Simulation summary

compound	space group	case	method	result
V₂TiMoS₈	Pmm2	-	DFT (LDA)	mean density of states in a window of roughly ±0.4 eV centred on EF 0.572 states/eV per atom; spin polarization around the Fermi energy 6.73 %; maximum atom-resolved spin moment 0.634 μB
MnGa3	Fmmm	-	BLYP	mean density of states in a window of roughly ±0.4 eV centred on EF 0.514 states/eV per atom; spin polarization around the Fermi energy 0.21 %; maximum atom-resolved spin moment 2.942 μB
Mg₅Zn₃	P6₃/mcm	Al atom occupying a Zn lattice site, sublattice concentration 1/12	DFT-HSE06	mean density of states in a window of roughly ±0.4 eV centred on EF 0.316 states/eV per atom
Hf6VCN6	I4/mmm	F substituting for N (site 1 of 3), 8.33% F	EV93	mean density of states in a window of roughly ±0.4 eV centred on EF 0.375 states/eV per atom